Simulation summary

Calculations on Be3MgTe4 in No. 26 with r2SCAN+rVV10 yield a ρ of 4.68 g/cm³, an E_hull (compound itself excluded from the hull) of 45 meV/atom and an E_coh of 3.49 eV per atom.
Calculations on Be2MgS3 in No. 9 with r2SCAN yield a ρ of 2.27 g/cm³, an E_hull (compound itself excluded from the hull) of 66 meV/atom and an E_coh of 4.34 eV per atom.
Calculations on Ge6N8Te4Zr25 in No. 12 with r2SCAN yield a ρ of 6.96 g/cm³, an E_hull (compound itself excluded from the hull) of 40 meV/atom, an E_coh of 6.20 eV per atom and a D(E_F) of 0.36 per eV per atom.
With r2SCAN+U, we obtain for Ba2CoO6Sb in No. 187 a ρ of 6.67 g/cm³ and an E_hull (compound itself excluded from the hull) of 42 meV/atom.
With r2SCAN, we obtain for Pd2CuAl in Fm-3m a ρ of 9.28 g/cm³, an E_hull (compound itself excluded from the hull) of 13 meV/atom, an E_coh of 4.55 eV per atom and a D(E_F) of 0.39 per eV per atom.
Calculations on Cu8La7O16Rh in No. 2 with r2SCAN yield a ρ of 5.59 g/cm³, an E_hull (compound itself excluded from the hull) of 61 meV/atom and an E_coh of 5.67 eV per atom.
With r2SCAN, we obtain for Au2C2Hf3 in No. 166 a ρ of 14.43 g/cm³, an E_hull (compound itself excluded from the hull) of 29 meV/atom, an E_coh of 6.73 eV per atom and a D(E_F) of 0.26 per eV per atom.
With r2SCAN, we obtain for crocoite (lead(II) chromate) a ρ of 6.09 g/cm³, an E_hull (compound itself excluded from the hull) of -92 meV/atom and an E_coh of 4.71 eV per atom. Experiment gives PbCrO4 (P21/c) a density of 5.99 g/cm³ (crocoite) and a cohesive energy of 4.3516 eV per atom (298 K).